Compound & Space group & Theory & Result \\
\hline
Nb3Ti3Ge2 & R32 & r2SCAN & Nb NQCC (absolute value) 89.1 MHz; highest ν_NQR(Nb) 14.8 MHz; EFG Vzz (Ge) 0.12 ×10²¹ V/m²; (Vxx − Vyy)/Vzz at the Ge site 0.00; Ge NQCC (absolute value) 0.576 MHz; highest ν_NQR(Ge) 0.096 MHz \\
RbCoSe2O8 & P-1 & r2SCAN+U & Co NQCC (absolute value) 217 MHz; highest ν_NQR(Co) 46.6 MHz; EFG Vzz (Se) -6.38 ×10²¹ V/m²; (Vxx − Vyy)/Vzz at the Se site 0.23 \\
NaCuPuS3 & Cmcm & r2SCAN & Cu NQCC (absolute value) 3.27 MHz; highest ν_NQR(Cu) 1.78 MHz \\
LiNaTeS3 & P2_1/m & r2SCAN & Li NQCC (absolute value) 0.065 MHz; highest ν_NQR(Li) 0.034 MHz; EFG Vzz (Te) -3.24 ×10²¹ V/m²; (Vxx − Vyy)/Vzz at the Te site 0.39 \\
Ga3AuNb2 & P6_3/mmc & r2SCAN & Ga NQCC (absolute value) 12.3 MHz; highest ν_NQR(Ga) 6.44 MHz \\
AlPt6Hf & P4/mmm & r2SCAN & Al NQCC (absolute value) 0.195 MHz; highest ν_NQR(Al) 0.058 MHz \\
C10H4O2S2 & P21/c & r2SCAN+rVV10 & S NQCC (absolute value) 25.2 MHz; highest ν_NQR(S) 12.7 MHz \\
GaBiSr2O6 & P2_1/c & r2SCAN & Bi NQCC (absolute value) 23.2 MHz; highest ν_NQR(Bi) 3.86 MHz; EFG Vzz (Ga) 0.35 ×10²¹ V/m²; (Vxx − Vyy)/Vzz at the Ga site 0.24; Ga NQCC (absolute value) 1.43 MHz; highest ν_NQR(Ga) 0.723 MHz \\
BiGaIn4 & Immm & r2SCAN & Bi NQCC (absolute value) 137 MHz; highest ν_NQR(Bi) 22.5 MHz \\
AgLiNa2Se2 & Ibam & r2SCAN & Li NQCC (absolute value) 0.043 MHz; highest ν_NQR(Li) 0.022 MHz; EFG Vzz (Ag) -0.47 ×10²¹ V/m²; (Vxx − Vyy)/Vzz at the Ag site 0.31; EFG Vzz (Se) 11.0 ×10²¹ V/m²; (Vxx − Vyy)/Vzz at the Se site 0.47 \\
NiLaSb & P6_3/mmc & r2SCAN & Ni NQCC (absolute value) 20.1 MHz; highest ν_NQR(Ni) 10.1 MHz; EFG Vzz (Sb) -4.48 ×10²¹ V/m²; (Vxx − Vyy)/Vzz at the Sb site 0.00; Sb NQCC (absolute value) 58.8 MHz; highest ν_NQR(Sb) 17.7 MHz \\
Ir4Sr2GeAs3 & P-4m2 & r2SCAN & Ge NQCC (absolute value) 39.2 MHz; highest ν_NQR(Ge) 6.53 MHz \\
Ra2CuMnP4O14 & P1 & r2SCAN+U & Mn NQCC (absolute value) 59.6 MHz; highest ν_NQR(Mn) 17.7 MHz \\
CaHfCu2 & P4/mmm & r2SCAN & Hf NQCC (absolute value) 1255 MHz; highest ν_NQR(Hf) 269 MHz; EFG Vzz (Cu) -1.96 ×10²¹ V/m²; (Vxx − Vyy)/Vzz at the Cu site 0.00; Cu NQCC (absolute value) 10.4 MHz; highest ν_NQR(Cu) 5.22 MHz \\
RuRh6Pd & P4/mmm & r2SCAN & Pd NQCC (absolute value) 6.05 MHz; highest ν_NQR(Pd) 1.82 MHz \\
MgGdCsSe3 & Cmcm & r2SCAN+rVV10 & Gd NQCC (absolute value) 243 MHz; highest ν_NQR(Gd) 126 MHz; EFG Vzz (Mg) -1.28 ×10²¹ V/m²; (Vxx − Vyy)/Vzz at the Mg site 0.22; Mg NQCC (absolute value) 6.17 MHz; highest ν_NQR(Mg) 1.83 MHz \\
CaIr2GaSi & P4/nmm & r2SCAN & Ga NQCC (absolute value) 8.42 MHz; highest ν_NQR(Ga) 4.21 MHz; EFG Vzz (Si) -2.36 ×10²¹ V/m²; (Vxx − Vyy)/Vzz at the Si site 0.00 \\
Al2GaV2 & C2/c & r2SCAN & Ga NQCC (absolute value) 39.9 MHz; highest ν_NQR(Ga) 20.2 MHz; EFG Vzz (Al) -2.11 ×10²¹ V/m²; (Vxx − Vyy)/Vzz at the Al site 0.66; Al NQCC (absolute value) 7.47 MHz; highest ν_NQR(Al) 2.09 MHz \\
PaCu2K2Te4 & C2/m & r2SCAN+rVV10 & Cu NQCC (absolute value) 8.02 MHz; highest ν_NQR(Cu) 4.21 MHz \\
RuFeBaO6 & P312 & r2SCAN+U & O NQCC (absolute value) 4.61 MHz; highest ν_NQR(O) 1.32 MHz \\
VLaS3 & Pnma & r2SCAN & V NQCC (absolute value) 1.62 MHz; highest ν_NQR(V) 0.316 MHz \\
BiYbSr2Na3As2 & Amm2 & r2SCAN+rVV10 & Bi NQCC (absolute value) 336 MHz; highest ν_NQR(Bi) 55.9 MHz; EFG Vzz (As) 1.26 ×10²¹ V/m²; (Vxx − Vyy)/Vzz at the As site 0.55; As NQCC (absolute value) 9.49 MHz; highest ν_NQR(As) 4.98 MHz \\
InZn2MgAc & I-4m2 & r2SCAN & In NQCC (absolute value) 70.9 MHz; highest ν_NQR(In) 11.8 MHz \\
Ba4GaNbO8 & P21/c & r2SCAN & Nb NQCC (absolute value) 22.0 MHz; highest ν_NQR(Nb) 3.46 MHz \\
Ga4Pd2CoLa & R-3m & r2SCAN & Co NQCC (absolute value) 8.44 MHz; highest ν_NQR(Co) 1.81 MHz; EFG Vzz (Pd) -0.32 ×10²¹ V/m²; (Vxx − Vyy)/Vzz at the Pd site 0.46; Pd NQCC (absolute value) 5.09 MHz; highest ν_NQR(Pd) 1.47 MHz \\
AlScCl6 & C2 & r2SCAN+rVV10 & Al NQCC (absolute value) 0.580 MHz; highest ν_NQR(Al) 0.167 MHz \\
BaCu3V2O10H2 & P-1 & r2SCAN+U & V NQCC (absolute value) 1.47 MHz; highest ν_NQR(V) 0.306 MHz; EFG Vzz (H) 2.46 ×10²¹ V/m²; (Vxx − Vyy)/Vzz at the H site 0.01; H NQCC (absolute value) 0.170 MHz; highest ν_NQR(H) 0.128 MHz \\
Zn2AgMgSr & Imm2 & r2SCAN & Mg NQCC (absolute value) 2.13 MHz; highest ν_NQR(Mg) 0.623 MHz; EFG Vzz (Ag) -5.86 ×10²¹ V/m²; (Vxx − Vyy)/Vzz at the Ag site 0.91 \\
ScSrNaCl6 & P-31c & r2SCAN+rVV10 & Sr NQCC (absolute value) 26.0 MHz; highest ν_NQR(Sr) 4.34 MHz; EFG Vzz (Sc) 0.061 ×10²¹ V/m²; (Vxx − Vyy)/Vzz at the Sc site 0.00; Sc NQCC (absolute value) 0.326 MHz; highest ν_NQR(Sc) 0.070 MHz \\
Cu3Pd2Ti2 & C2/m & r2SCAN & Pd NQCC (absolute value) 54.7 MHz; highest ν_NQR(Pd) 14.6 MHz \\
KBaYB2O6 & R3m & r2SCAN & Ba NQCC (absolute value) 64.1 MHz; highest ν_NQR(Ba) 32.1 MHz; EFG Vzz (Y) -2.64 ×10²¹ V/m²; (Vxx − Vyy)/Vzz at the Y site 0.00 \\
Zn10Pd2Sc & Fmmm & r2SCAN & Pd NQCC (absolute value) 105 MHz; highest ν_NQR(Pd) 29.3 MHz \\